DFT results

gas-phase dissociation AsH(NMe2) → As(NMe2) + H / CCSD(T)//ωB97X-D3(BJ) (remark: not checked against measurements; a ground state's spin is unsure) / BDE at 0 K 2.91 eV